First-principles data

AmV(PO4)2 (C2/m, no. 12) was studied in r2SCAN+U, where its mean Bader effective charge Q_B of Am equals 2.26 e, its mean Bader effective charge Q_B of V equals 2.06 e, its mean Bader effective charge Q_B of P equals 3.88 e and its mean Bader effective charge Q_B of O equals -1.51 e.
Ra3CdSi2O8 (P-3m1, no. 164) was studied in r2SCAN+SOC, where its spin-splitting energy ΔE (VB) equals 0.00 meV, its α (VB spin splitting) equals 0.00 eV Å, its spin-splitting energy ΔE (CB) equals 0.00 meV and its coefficient α of the linear-in-k spin splitting in the conduction band equals 0.00 eV Å.
Within r2SCAN+U, Hg2Co2SF6 (Fd-3m) is found to have a zz component of the Co electric-field-gradient tensor in its principal axis system of 9.36 ×10²¹ V/m², an EFG asymmetry parameter η at the Co site of 0.02, an unsigned quadrupole coupling constant (QCC) of Co of 95.1 MHz, a highest-frequency Co NQR line of 20.4 MHz, a zz component of the S electric-field-gradient tensor in its principal axis system of 0.00 ×10²¹ V/m² and a zz component of the F electric-field-gradient tensor in its principal axis system of 5.43 ×10²¹ V/m².
AgCrHfS4 (Cm, no. 8) was studied in HSE06 hybrid DFT, where its theoretical E_g (direct) equals 1.87 eV and its theoretical band gap including spin-orbit coupling equals 1.74 eV.
Within r2SCAN+U, K2Mn2O3 (P21/c, no. 14) is found to have an E_hull of 0.0 meV per atom and a mass density of 3.51 g cm⁻³.
Na3Sc2PuS6 (C2/m) was studied in r2SCAN meta-GGA, where its theoretical band gap E_g equals 0.95 eV.
Within r2SCAN meta-GGA, Pd2Cu5Au2 (C2/m) is found to have a Cu–Cu nearest-neighbor distance of 2.48 Å, a minimum Pd–Cu interatomic distance of 2.60 Å and a minimum Cu–Au interatomic distance of 2.61 Å.
Within r2SCAN+rVV10, chalconatronite (Na2Cu(CO3)2·3H2O) is found to have a Cu magnetic moment of 0.67 μ_B.